| Formula | Symmetry | Case | Functional | Result |
|---|---|---|---|---|
| CoCu | P-6m2, hexagonal | +2% uniaxial deformation along [11-20], cell otherwise fixed | PBEsol | magnetic moment 0.78 μB per atom |
| TaRuPtCo | Pmmm, orthorhombic | pressure: 7.5 GPa | PBE | V/N 13.8 A^3/atom |